Simulation summary

Σ5 (310)[001] symmetric tilt coincidence-site-lattice boundary in CsCl-type RhAl with Nb occupying the Al site, Al substitutional site, 1.3 Å off the boundary plane, 1 solute/0.84 nm² by DFT-r2SCAN (remark: not checked against measurements) → segregation energy from a substitutional site in bulk RhAl (negative if bound) -0.39 eV